First-principles data

substitutional Cl on W sites at the (114)[1$\bar{1}$0] symmetric tilt grain boundary of C11b-WSi$_{2}$, substitutional for W in the GB plane, 0.82 nm² per solute | r²SCAN (remark: not checked against measurements; the solute relaxes over 1 Å off that site) | segregation energy E$_{seg}$ (zero: solute substituting in bulk WSi$_{2}$, negative: bound) -2.35 eV